Calculated properties

At the RPA@PBEsol level, cubic Zn3Sn (Pm-3m) (remark: doubtful: it includes the strain energy of another functional's geometry) shows an E_form of 0.1 eV per atom. According to PBEsol+DMFT, Mn2CoFe3 (Cmmm) has a computed bandgap energy of 0.0 eV.